DFT results

AgGdGe (space group P-62m, hexagonal), -0.8% (0001) biaxial strain
functional: DFT (PBEsol)
theoretical band gap: 0.00 eV

AlB3N4 (space group P3m1, trigonal), +1% (11-20) biaxial strain
functional: DFT (PBE)
theoretical smallest direct gap: 4.689 eV